Calculated properties

* PbS2 [P63mc]: HSE06 calculated band gap 0.74 eV